DFT results

Task: estimate the HSE06 result for CI2Y2 (space group No. 164).
Answer: calculated bandgap 1.21 eV